DFT results

* tetragonal NbW (001) surface (P4/nmm, #129), 19.4 Å slab: LDA DOS within ~0.2 eV of E_F 0.998 states/eV per atom
* orthorhombic Y3RhPd2InSn2 (110) surface (Amm2, #38), 5.3 Å slab: AM05 DOS within ~0.2 eV of E_F 0.800 states/eV per atom
* tetragonal ScPd7Ga2 (100) surface (I4/mmm, #139), 4.0 Å slab: vdW-DF (remark: doubtful) DOS within ~0.2 eV of E_F 0.454 states/eV per atom
* trigonal Ba2MgSn6 (10-10) surface (P-3m1, #164), 6.0 Å slab: HISS (remark: doubtful) DOS within ~0.2 eV of E_F 0.353 states/eV per atom